DFT results

Within r2SCAN+rVV10, SbTeBr (Pnma) is found to have a density of 5.56 g/cm³, an energy above competing phases of 10 meV/atom and a cohesive energy of 2.64 eV/atom.
Within vdW-DF-cx, Na3O(N3) (R-3m) is found to have a density of 2.07 g/cm³ and an energy above competing phases of 44 meV/atom.
carbon nitride (I-42m) was studied in r2SCAN meta-GGA, where its density equals 3.70 g/cm³, its energy above competing phases equals 577 meV/atom and its cohesive energy equals 5.43 eV/atom. As measured, C3N4 (cubic (c-C3N4), primitive) has a density of 2.62 g/cm³ (X-ray density, recovered to ambient, X-ray diffraction).
ZrP2O6F2 (P-3m1) was studied in r2SCAN+rVV10, where its density equals 3.24 g/cm³, its energy above competing phases equals -30 meV/atom and its cohesive energy equals 5.89 eV/atom.
KNa2S (P-3m1) was studied in r2SCAN meta-GGA, where its density equals 1.42 g/cm³, its energy above competing phases equals 91 meV/atom, its cohesive energy equals 2.37 eV/atom and its states at Fermi level equals 0.22 per eV per atom.
YScSe2 (R3m) was studied in r2SCAN meta-GGA, where its density equals 5.43 g/cm³, its energy above competing phases equals 12 meV/atom, its cohesive energy equals 5.21 eV/atom and its states at Fermi level equals 0.25 per eV per atom.
Within r2SCAN meta-GGA, CaN2 (I4/mmm) is found to have a density of 2.98 g/cm³ and a states at Fermi level of 0.42 per eV per atom.
Within DFT-LDA, L12 TaRh3 is found to have a density of 14.59 g/cm³ and a states at Fermi level of 0.48 per eV per atom.
BiGeI (R-3m) was studied in rev-vdW-DF2, where its density equals 6.27 g/cm³, its energy above competing phases equals 138 meV/atom and its states at Fermi level equals 0.11 per eV per atom.
SrAl2Si2 (P-3m1) was studied in r2SCAN meta-GGA, where its density equals 2.91 g/cm³, its energy above competing phases equals -63 meV/atom, its cohesive energy equals 4.02 eV/atom and its states at Fermi level equals 0.08 per eV per atom.
tetragonal davemaoite (calcium metasilicate) was studied in r2SCAN meta-GGA, where its density equals 4.24 g/cm³, its energy above competing phases equals 194 meV/atom and its cohesive energy equals 6.14 eV/atom. When CaSiO3 (phase not stated) is measured, the density is 2905 kg/m³.
Na2Li4S3 (Amm2) was studied in r2SCAN+rVV10, where its density equals 1.96 g/cm³ and its cohesive energy equals 3.38 eV/atom.
Lu(BrO3)(OH)2 (P1) was studied in r2SCAN+rVV10, where its density equals 5.41 g/cm³ and its cohesive energy equals 4.15 eV/atom.
LiSi2N3 (Cmc21) was studied in r2SCAN+rVV10, where its density equals 3.02 g/cm³, its energy above competing phases equals -110 meV/atom and its cohesive energy equals 5.65 eV/atom.
Within r2SCAN meta-GGA, BaAlSn (P3m1) is found to have a density of 4.81 g/cm³, an energy above competing phases of 10 meV/atom, a cohesive energy of 3.53 eV/atom and a states at Fermi level of 0.44 per eV per atom.
kesterite CZGS was studied in r2SCAN+rVV10, where its density equals 4.46 g/cm³, its energy above competing phases equals -7 meV/atom and its cohesive energy equals 3.86 eV/atom. Experiment gives Cu2ZnGeS4 (orthorhombic wurtz-stannite, Pmn21) a density of 4.35 g/cm³ (calculated from X-ray cell).